CCSD(T)//ωB97X-D3(BJ) predicts that the gas-phase dissociative ionization e⁻ + MoCpBr2 → MoBr2⁺ + Cp + 2 e⁻ (remark: not checked against measurements) has a thermochemical threshold energy at 0 K of 12.45 eV.
CCSD(T)//ωB97X-D3(BJ) predicts that the gas-phase ion-pair formation e⁻ + SbCl3(thf) → SbCl2(thf)⁺ + Cl⁻ + e⁻ (thf: tetrahydrofuran) (remark: not checked against measurements) has a thermochemical threshold energy at 0 K of 6.26 eV.
B2GP-PLYP-D3(BJ)//ωB97X-D3(BJ) gives the gas-phase dissociative ionization e⁻ + BMe3(SMe2) → BMe3⁺ + Me2S + 2 e⁻ (remark: not checked against measurements) a thermochemical threshold energy at 0 K of 10.09 eV.
ωB97M-V//ωB97X-D3(BJ) predicts that the gas-phase dissociative electron attachment e⁻ + Se(NHMe)(NEtMe) → Se(NEtMe)⁻ + NHMe (remark: not checked against measurements) has a thermochemical threshold energy at 0 K of 0.55 eV.